Computed values

Task: estimate the CCSD(T)//ωB97X-D3(BJ) result for the gas-phase dissociative electron attachment e⁻ + RhF2 → RhF⁻ + F (remark: not checked against measurements; a ground state's spin is unsure).
Answer: 0 K thermochemical limit for the reaction 3.14 eV

Task: estimate the CCSD(T)//ωB97X-D3(BJ) result for the gas-phase dissociative electron attachment e⁻ + SiEtCl → SiCl + C2H5⁻ (remark: not checked against measurements).
Answer: 0 K thermochemical limit for the reaction 3.18 eV